RbKLa2Te4 [No. 12], (010) face, 4.7 Å thin film by PBE → electron affinity 2.6 eV
Bi2Te2Se [R-3m], sheet, 2 layers by r2SCAN → electron affinity 4.5 eV